Simulation summary

Al$_3$TlRbCs$_3$S$_8$ [C2]; r2SCAN meta-GGA (remark: or more); hole mass in the heaviest direction: 50 mₑ
AuCs$_3$I$_2$ [P$\bar{3}$m1]; r2SCAN meta-GGA; hole mass in the heaviest direction: 3.95 mₑ; holes' distance to the next band at their edge: 0.80 eV; holes' least distance to the next band, among the states near their edge: 0.62 eV; distance from the holes' edge to the other spin's: 0.00 eV